Simulation summary

ordered Mg0.5Zn0.5O in Pmc21, K replacing Mg (KMg), chemically ordered alloy / DFT-r2SCAN / d_min(K–O), q = 0: 2.38 Å / K displacement from the ideal lattice site, charge state 0: 0.20 Å / d_min(K–O), q = -1: 2.42 Å / K displacement from the ideal lattice site, charge state -1: 0.18 Å